First-principles data

crystal, space group, functional, remark, net magnetic moment [μB/atom]
triclinic TaO2Cl2, "P-1, no. 2", r²SCAN+rVV10, -, 0.00
trigonal NaY2I6, "P312, no. 149", r²SCAN+rVV10, -, 0.00
monoclinic SmO(OH), "P21/m, no. 11", vdW-DF-cx, 4f moments left out, 0.00
orthorhombic NiBi2, "Pnma, no. 62", r²SCAN+rVV10, -, 0.00